* C15H10ClNO2 (P-1): r2SCAN+rVV10 shear modulus 4.5 GPa, Young's modulus 12.1 GPa, Poisson ratio 0.35, density 1.52 g/cm³, hydrostatic bulk modulus 13.4 GPa, universal anisotropy index 2.9
* La$_6$Bi$_2$Sb$_3$Te (No. 12): r2SCAN+rVV10 shear modulus 32.5 GPa, Young's modulus 82.0 GPa, Poisson ratio 0.26, density 6.87 g/cm³, hydrostatic bulk modulus 56.9 GPa, universal anisotropy index 1.7
* Ca6PN2 (C2/m): DFT-r2SCAN shear modulus 29.7 GPa, Young's modulus 73.4 GPa, Poisson ratio 0.24, density 2.26 g/cm³, hydrostatic bulk modulus 46.1 GPa, universal anisotropy index 0.80
* Ba$_2$CaTe$_3$ (No. 164): r2SCAN+rVV10 shear modulus 20.4 GPa, Young's modulus 51.2 GPa, Poisson ratio 0.26, density 4.92 g/cm³, hydrostatic bulk modulus 35.1 GPa, universal anisotropy index 1.2
* Sr$_8$BiSb$_5$ (No. 82): r2SCAN+rVV10 shear modulus 18.1 GPa, Young's modulus 46.6 GPa, Poisson ratio 0.28, density 5.09 g/cm³, hydrostatic bulk modulus 35.7 GPa, universal anisotropy index 0.60
* Fe$_{23}$O$_{25}$ (No. 2): r2SCAN+U shear modulus 67.7 GPa, Young's modulus 179 GPa, Poisson ratio 0.32, density 5.63 g/cm³, hydrostatic bulk modulus 169 GPa, universal anisotropy index 0.14 [measured: Fe0.92O (alloy, rock salt, Fm-3m): Poisson's ratio 0.383 (single crystal, 298 K, Hill average from single-crystal constants, resonance); Fe0.92O (alloy, rock-salt (B1), Fm-3m): bulk modulus 147 GPa (298 K, isothermal, pressure derivative fixed at 4, diamond-anvil x-ray diffraction); Fe0.92O (alloy, wustite, NaCl type, Fm-3m): density 5.624 g/cm³; Fe0.92O (alloy, wüstite, Fm-3m): shear modulus 46.1 GPa (single crystal, 298 K, Hill average from single-crystal moduli)]
* Ge$_{19}$P$_4$Br$_4$ clathrate: DFT-r2SCAN shear modulus 58.3 GPa, Young's modulus 139 GPa, Poisson ratio 0.19, density 5.30 g/cm³, hydrostatic bulk modulus 75.9 GPa, universal anisotropy index 0.02
* BaIn$_2$P$_2$ (No. 11): r2SCAN+rVV10 shear modulus 29.5 GPa, Young's modulus 73.2 GPa, Poisson ratio 0.24, density 5.24 g/cm³, hydrostatic bulk modulus 44.8 GPa, universal anisotropy index 0.92
* Sr2MgUO6 (P21/c): DFT-r2SCAN shear modulus 57.5 GPa, Young's modulus 149 GPa, Poisson ratio 0.29, density 6.42 g/cm³, hydrostatic bulk modulus 120 GPa, universal anisotropy index 0.10
* La2CoB10 (Pbam): DFT-r2SCAN shear modulus 162 GPa, Young's modulus 378 GPa, Poisson ratio 0.17, density 5.46 g/cm³, hydrostatic bulk modulus 189 GPa, universal anisotropy index 0.21
* Yb$_2$(C$_3$H$_2$O$_6$)$_3$·6H$_2$O (No. 155): r2SCAN+rVV10 shear modulus 19.7 GPa, Young's modulus 51.4 GPa, Poisson ratio 0.30, density 2.70 g/cm³, hydrostatic bulk modulus 41.8 GPa, universal anisotropy index 1.9
* V$_7$Sb$_3$O$_{24}$ (No. 1): r2SCAN+U shear modulus 28.8 GPa, Young's modulus 67.2 GPa, Poisson ratio 0.17, density 3.44 g/cm³, hydrostatic bulk modulus 33.6 GPa, universal anisotropy index 0.63
* Cu$_2$NiSiS$_4$ (No. 42): DFT-r2SCAN shear modulus 37.0 GPa, Young's modulus 97.3 GPa, Poisson ratio 0.31, density 4.08 g/cm³, hydrostatic bulk modulus 87.3 GPa, universal anisotropy index 0.91
* Ba$_2$GeP$_2$ (No. 14): r2SCAN+rVV10 shear modulus 25.9 GPa, Young's modulus 64.5 GPa, Poisson ratio 0.24, density 4.62 g/cm³, hydrostatic bulk modulus 41.8 GPa, universal anisotropy index 0.73
* MgZn$_2$WN$_4$ (No. 121): DFT-r2SCAN shear modulus 68.0 GPa, Young's modulus 177 GPa, Poisson ratio 0.30, density 6.63 g/cm³, hydrostatic bulk modulus 151 GPa, universal anisotropy index 0.63
* MgRh$_7$ (No. 225): DFT-r2SCAN shear modulus 131 GPa, Young's modulus 333 GPa, Poisson ratio 0.27, density 11.2 g/cm³, hydrostatic bulk modulus 242 GPa, universal anisotropy index 0.52
* LaMoN$_3$ (No. 15): DFT-r2SCAN shear modulus 38.1 GPa, Young's modulus 100 GPa, Poisson ratio 0.32, density 5.63 g/cm³, hydrostatic bulk modulus 83.0 GPa, universal anisotropy index 1.7
* Hf$_6$PtIn$_2$ (No. 189): DFT-r2SCAN shear modulus 63.6 GPa, Young's modulus 163 GPa, Poisson ratio 0.28, density 12.9 g/cm³, hydrostatic bulk modulus 125 GPa, universal anisotropy index 0.26
* AgSc$_2$Se$_4$ (No. 227): r2SCAN+rVV10 shear modulus 11.2 GPa, Young's modulus 31.9 GPa, Poisson ratio 0.42, density 4.96 g/cm³, hydrostatic bulk modulus 64.6 GPa, universal anisotropy index 1.1
* ordered Hf$_{0.5}$Ti$_{0.5}$Pd$_2$ (No. 12): DFT-r2SCAN shear modulus 49.1 GPa, Young's modulus 134 GPa, Poisson ratio 0.37, density 11.3 g/cm³, hydrostatic bulk modulus 170 GPa, universal anisotropy index 3.2
* YPtB$_4$ (No. 139): DFT-r2SCAN shear modulus 128 GPa, Young's modulus 318 GPa, Poisson ratio 0.24, density 8.17 g/cm³, hydrostatic bulk modulus 207 GPa, universal anisotropy index 0.39
* La3CuO (Pnma): DFT-r2SCAN shear modulus 25.6 GPa, Young's modulus 67.6 GPa, Poisson ratio 0.32, density 6.74 g/cm³, hydrostatic bulk modulus 63.4 GPa, universal anisotropy index 0.13
* SrZrRh (No. 129): DFT-r2SCAN shear modulus 17.5 GPa, Young's modulus 46.8 GPa, Poisson ratio 0.33, density 5.77 g/cm³, hydrostatic bulk modulus 37.5 GPa, universal anisotropy index 2.0
* Sc$_3$IrGa$_2$AlGe$_2$ (No. 38): DFT-r2SCAN shear modulus 77.0 GPa, Young's modulus 189 GPa, Poisson ratio 0.22, density 6.79 g/cm³, hydrostatic bulk modulus 114 GPa, universal anisotropy index 0.15